DFT results

amorphous ternary oxide containing gallium and zinc in a mole ratio of 1 to 1, O atom (bonded to 1 Ga and 3 Zn; 3.98 Å from the defect) at an O vacancy holding two H (charge 0; as two H on metals; the missing O was bonded to 2 Ga and 1 Zn; nearest metals Ga at 1.7 Å, Ga at 2.9 Å, Ga at 3.1 Å, Zn at 3.6 Å and Ga at 3.7 Å) by HSE06 on r2SCAN geometries (remark: such values missed their lab check; a learned potential made the glass; includes a lasting rearrangement of the glass) → C_Q(¹⁷O) 3.09 MHz
amorphous Ga₂O₃, O atom (bonded to 3 Ga; 3.61 Å from the defect) (the lower in coupling of 2 such) at interstitial H (charge -1; as a hydroxyl; nearest metals Ga at 2.3 Å, Ga at 2.5 Å, Ga at 2.7 Å, Ga at 2.8 Å and Ga at 3.0 Å) by LAK on r2SCAN geometries (remark: such values missed their lab check; a learned potential made the glass; metals trap two of the electrons; includes a lasting rearrangement of the glass) → C_Q(¹⁷O) 4.28 MHz
In-Ga-Zn oxide (amorphous, 1:3:6 metal atomic ratio), O atom (bonded to 1 In and 2 Zn; to 1 Ga and 2 Zn without the defect; 2.16 Å from the defect) at an O vacancy holding one H (charge -1; as H on metal; the missing O was bonded to 1 Ga and 3 Zn; nearest metals Ga at 1.8 Å, Zn at 2.0 Å, Zn at 2.0 Å, Zn at 2.6 Å and In at 3.3 Å) by HSE06 on r2SCAN geometries (remark: such values missed their lab check; a learned potential made the glass; it may ionize in a larger cell; metals trap two of the electrons, and in HSE06 such forms are almost never as stable as charge +1) → C_Q(¹⁷O) 3.86 MHz
amorphous In-Ga-Zn oxide (In:Ga:Zn = 2:1:3), O atom (bonded to 2 In and 2 Ga at 2.03 to 2.25 Å), defect-free, quenched sample 4 by LAK on r2SCAN geometries (remark: such values missed their lab check; a learned potential made the glass) → C_Q(¹⁷O) 3.18 MHz